First-principles data

1. cesium scandium fluoride CsScF3 in R-3m, (10-11) facet: r2SCAN+rVV10 surface energy σ 0.3 J/m2
2. HfO2: monoclinic HfO2 with 1 Al and 1 N added, and 1 Hf and 2 O removed, in charge state −2, structure 3550cd: r²SCAN total energy change from the initial state -0.13 eV
3. CdBr in P-3m1, (0001) surface: r2SCAN+rVV10 ionization energy 6.3 eV
4. 10-µm-thick 3C-BN drift layer with a doping concentration of 5 × 10¹⁶ cm⁻³: GGA-PBEsol formation enthalpy from the binaries 0.0 meV per atom
5. rubidium barium palladium hydride RbBa2PdH5 in I4/mcm: r²SCAN calculated density 4.57 g/cm3, E_hull (compound itself excluded from the hull) 48 meV per atom, cohesion energy 2.79 eV atom⁻¹
6. InAlSb2O8 in C2/c, ion: Mn4+: r2SCAN+U, scaled to measurement Mn⁴⁺ ²E emission energy (r2SCAN+U) 1.79 eV
7. RbPaO3 in Pm-3m: r²SCAN ΔHf -3.4 eV atom⁻¹
8. Ti-Pd compound TiPd2 in I4/mmm: r²SCAN calculated density 9.48 g/cm3, E_hull (compound itself excluded from the hull) -6 meV per atom, cohesion energy 4.94 eV atom⁻¹, electronic density of states at the Fermi level N(EF) 0.65 per eV per atom